Computed values

- Ca5Sb2P (Pnma): r²SCAN+rVV10 shifted to the HSE06 gap long-wavelength refractive index 3.16, high-frequency dielectric constant 9.99, RI at 589 nm 3.54, static electronic birefringence 0.110, Δn(589 nm) 0.454, energy at which direct absorption first reaches 1 per micrometre 0.89 eV
- MgGa<sub>2</sub>SnO<sub>6</sub> (R3, no. 146): r²SCAN shifted to the HSE06 gap long-wavelength refractive index 1.89, high-frequency dielectric constant 3.59, RI at 589 nm 1.92, static electronic birefringence 0.028, Δn(589 nm) 0.029, constringence 42
- W2MoTe2Se4 (P-6m2): r²SCAN+rVV10 shifted to the HSE06 gap long-wavelength refractive index 3.59, high-frequency dielectric constant 12.9, RI at 589 nm 4.00, static electronic birefringence 0.777, Δn(589 nm) 0.829, energy at which direct absorption first reaches 1 per micrometre 1.64 eV
- La2GeO2S3 (Pnma): r²SCAN shifted to the HSE06 gap long-wavelength refractive index 2.32, high-frequency dielectric constant 5.40, RI at 589 nm 2.41, static electronic birefringence 0.116, Δn(589 nm) 0.141, constringence 20